First-principles data

At the PBE0-D3(BJ) level, the gas-phase reaction TeHI → TeH + I shows a Te-I internuclear distance to the outgoing ligand in the undissociated reactant of 2.687 Å, a total Mayer-Wiberg bond order to the leaving ligand of 0.99, a relaxed stretching force constant of the bond being broken of 173 N/m, a Q_Bader(L), L = leaving ligand, reactant geometry of -0.20 e and a vertical bond dissociation energy, electronic energy only of 217 kJ mol⁻¹.